Calculated properties

1. CuAl2 (I4/mcm), interstitial S, under 1 bar of S2, if no compound forms: RPBE on rescaled r2SCAN geometries (remark: not checked against measurements) log10 of the sulfur solubility (atoms per host atom) at 100 °C -5.2, log10 of the sulfur solubility (atoms per host atom) at 400 °C -5.3, log10 of the sulfur solubility (atoms per host atom) at 800 °C -5.3
2. Mo (molybdenum) (Im-3m), Sᵢ, in equilibrium with H₂S and H₂ at 1 bar each, compound phases excluded: RPBE on rescaled r2SCAN geometries (remark: not checked against measurements) log10 of the sulfur solubility (atoms per host atom) at 100 °C -58.7, log10 of the sulfur solubility (atoms per host atom) at 400 °C -33.7, log10 of the sulfur solubility (atoms per host atom) at 800 °C -21.9
3. Pd (palladium) (Fm-3m), Sᵢ, in equilibrium with H₂S and H₂ at 1 bar each, compound phases excluded: DFT-r2SCAN (remark: not checked against measurements; run without spin, though r2SCAN would give the crystal moments) log10 of the sulfur solubility (atoms per host atom) at 100 °C -7.2, log10 of the sulfur solubility (atoms per host atom) at 400 °C -5.3, log10 of the sulfur solubility (atoms per host atom) at 800 °C -4.3
4. Ir (iridium) (Fm-3m), Sᵢ, in equilibrium with H₂S and H₂ at 1 bar each, compound phases excluded: DFT-r2SCAN (remark: not checked against measurements; the small cell strains the interstitial, raising its energy) log10 of the sulfur solubility (atoms per host atom) at 100 °C -74.0, log10 of the sulfur solubility (atoms per host atom) at 400 °C -42.4, log10 of the sulfur solubility (atoms per host atom) at 800 °C -27.6
5. TiN (titanium nitride) (Fm-3m), Sᵢ, S kicks out one N and occupies its site, H₂S and H₂ partial pressures of 1 bar each, neglecting compound formation: RPBE on rescaled r2SCAN geometries (remark: not checked against measurements; the small cell strains the interstitial, raising its energy) log10 of the sulfur solubility (atoms per host atom) at 100 °C -100.2, log10 of the sulfur solubility (atoms per host atom) at 400 °C -56.5, log10 of the sulfur solubility (atoms per host atom) at 800 °C -36.1
6. W (tungsten) (Im-3m), Sᵢ, at 1 bar S₂, assuming no compound formation: DFT-r2SCAN (remark: not checked against measurements) log10 of the sulfur solubility (atoms per host atom) at 100 °C -79.6, log10 of the sulfur solubility (atoms per host atom) at 400 °C -46.3, log10 of the sulfur solubility (atoms per host atom) at 800 °C -30.8
7. RuSi (ruthenium monosilicide) (Pm-3m), Sᵢ, in equilibrium with H₂S and H₂ at 1 bar each, compound phases excluded: DFT-r2SCAN (remark: not checked against measurements; the small cell strains the interstitial, raising its energy) log10 of the sulfur solubility (atoms per host atom) at 100 °C -95.3, log10 of the sulfur solubility (atoms per host atom) at 400 °C -53.8, log10 of the sulfur solubility (atoms per host atom) at 800 °C -34.4